When one Mn adatom at the triangular-microfaceted B step of the Ag(111) surface is calculated with transition-state theory on r²SCAN+rVV10 (remark: this method missed its lab check on barriers; only a scale, as the barrier is under 3 kT), the single-path rate of terrace migration by hopping at 25 °C is 3.1e+11 s⁻¹, the single-path rate of terrace migration by hopping at 100 °C is 4.3e+11 s⁻¹, the single-path rate of terrace migration by hopping at 250 °C is 6.3e+11 s⁻¹ and the single-path rate of terrace migration by hopping at 400 °C is 7.8e+11 s⁻¹.
We ran PBEsol ΔSCF on r²SCAN+rVV10 geometries on a C atom (in C6H14N; bonded to H, N and 2 C; one of 2 alike) of the adsorbed product of the step Ge-H* + SiH3(NiPr2) → Ge-NiPr2* + SiH4 on H/Ge(100)-(2×1) (1 ML, one H per dimer atom) (coverage = 0.78/nm2) (remark: the product may have lower forms) and found that its C 1s binding energy (referenced to the vacuum level of the adsorbate-free surface, calibrated to one measured line) is 290.19 eV.
We ran harmonic transition-state theory on RPBE//rev-vdW-DF2 on the reaction SiH2I2* → SiHI2* + H* on Si-terminated CoSi2(111) precovered with 1.8 PF3 per nm² (1.12 nm² cell) (remark: the reactant is unbound in this method, so this means little) and found that its decadic logarithm of the forward rate coefficient in s⁻¹ at 200 °C is 6.7, its decadic logarithm of the forward rate coefficient in s⁻¹ at 300 °C is 7.8 and its decadic logarithm of the forward rate coefficient in s⁻¹ at 400 °C is 8.5.
We ran LAK on r²SCAN geometries on a Ga atom (bonded to 5 O at 1.86 to 2.09 Å) in Ga-Zn-O in the amorphous phase (Ga:Zn at. ratio 2:1) (undefected host, quenched structure no. 6) (remark: such values missed their lab check; a learned potential made the glass) and found that its C_Q(⁷¹Ga) is 21.8 MHz.
When a gallium–gallium defect pair (GaGe–GaGe) in rutile GeO2 [No. 136] (charge 0, spin 1, about Cs symmetry, nucleus: O with 3 Ge at 1.89 to 1.90 Å, 4.9 Å from the atom with the most spin, mean of 2 alike) is calculated with r²SCAN on HSE06 geometries, the e²qQ/h for ¹⁷O is 7.11 MHz and the net spin within the atom's Voronoi cell is 0.043 electrons.
We ran one-shot HSE06 on r²SCAN+rVV10 orbitals and geometries on a free-standing Hf0.5Zr0.5O2 slab (parent phase: tetragonal P42/nmc, orientation: (101), cation layers: 6) (indexed on a 3.6 × 3.6 × 5.2 Å cell, Hf and Zr in alternate planes, 1×2 cell, bare, doped with 1 Si for Hf per 90 Å² cell, dopants in the outermost cation layer at the face with the lower vacuum level before doping) (remark: not checked against measurements) and found that its Si incorporation energy with uptake of α-cristobalite SiO2 and release of monoclinic HfO2 is 0.645 eV per Si.
We ran LDA on a periodically repeated stack of (001)-oriented TiO2 and GeO2 layers on a common anatase lattice (2/1 periodicity in cation planes, stress-free C2/c structure, ideal anatase frame with a ≤ b) (remark: the same calculation in r2SCAN+rVV10 missed its lab check) and found that its soft phonon frequency for polarization along a is 314 1/cm, its ω_soft (E ∥ b) is 314 1/cm, its soft-mode frequency (E ∥ c) is 445 1/cm, its relative contribution of the soft mode to the lattice dielectric constant along a is 0.15, its Δε_soft/ε_ion along b is 0.15 and its relative contribution of the soft mode to the lattice dielectric constant along c is 0.96.
We ran HSE06-D3(BJ)//r²SCAN+rVV10 on the ligand transfer F* + GaCl3 → Cl* + GaFCl2, which hands Cl to a top Al atom (originally bonded to 2 O and 2 F) on amorphous Al2O3 (7.2 F nm⁻²) (1.11 nm² slab cell) (remark: not checked against measurements; one patch of a glass that a learned potential made; the surface is metastable, as it has a lower form) and found that its reactant adsorption energy before reaction (negative means binding) is -1.59 eV, its ΔE (separated reactants → separated products) is 0.55 eV, its reaction energy from the separated reactants to the adsorbed products, before desorption is -0.52 eV and its E_des of the gaseous product is 1.07 eV.
We ran RPBE ΔSCF on r²SCAN+rVV10 geometries on a C atom (bonded to O and 2 C, and to Mo of the surface; C-O 1.42 Å, C-C 1.47 to 1.51 Å, C-surface Mo 2.36 Å; one of 2 alike) of intact adsorbed Ru(acac)3 on bare Mo(110) surface (coverage = 0.65/nm2) (remark: not checked against measurements; partly dissociated, with a bond stretched by over 18%; at best metastable, as a reacted form is lower) and found that its work-function-corrected C 1s binding energy shift vs. C with 4 bonded H neighbours in CH4 vapour (Φ of the adsorbate-free surface added) is -0.95 eV.
When a C atom (bonded to O and 2 C; one of 2 alike) of intact adsorbed acetylacetone (enol) on aminated m-HfO2(001) with 3.8 bridging NH2/nm² and 3.8 bridging OH/nm² (coverage = 0.95/nm2) is calculated with PBEsol ΔSCF on r²SCAN+rVV10 geometries (remark: not checked against measurements; the surface is metastable, as it has a lower form; at best metastable, as a reacted form is lower; less sure, as electrons probably drifted into a level that the hole pulls down), the C 1s XPS binding-energy shift w.r.t. C bonded to O and 2 C in gas-phase 2,4-pentanedione (Hacac), bond lengths C-O 1.25 Å and C-C 1.43 to 1.50 Å is -0.60 eV.
We ran rev-vdW-DF2//r²SCAN+rVV10 on the etch step (*NH)(*O)SiF2 + HCl(g) → (*NH)SiClF2 + *OH (HCl breaking the Si-O back bond; once the site has reacted with 1 HF) on amorphous Si2N2O surface bearing 1.7 NH2 groups, 3.4 OH groups and 3.4 NH groups per square nanometer (Si site (starting bonds F 1.58, F 1.60, O 1.62, N 1.68 Å) whose 1.62 Å bond is broken, cell area 1.18 nm²) (remark: not checked against measurements; its edge-sharing tetrahedra may be unusually reactive; one patch of a glass that a learned potential made; one site of one small amorphous model; the surface is metastable, as it has a lower form) and found that its energy of the product state with respect to the non-interacting reactants is 0.05 eV.
We ran r²SCAN+rVV10 on a freestanding (011)-oriented monoclinic Hf0.5Zr0.5O2 (P21/c) thin film with a thickness of 8 cation layers (Hf and Zr on alternating planes, each surface covered with 3 NH3 per 38 Å² cell) (remark: not checked against measurements; sensitive to the arrangement of H) and found that its average Bader charge per cation in cation layer 1 from the higher-E_vac surface is 2.64 e, its average Bader charge per cation in cation layer 2 from the higher-E_vac surface is 2.65 e, its average Bader charge per cation in cation layer 3 from the higher-E_vac surface is 2.66 e, its average Bader charge per cation in cation layer 4 from the higher-E_vac surface is 2.66 e, its average Bader charge per cation in cation layer 5 from the higher-E_vac surface is 2.66 e and its average Bader charge per cation in cation layer 6 from the higher-E_vac surface is 2.66 e.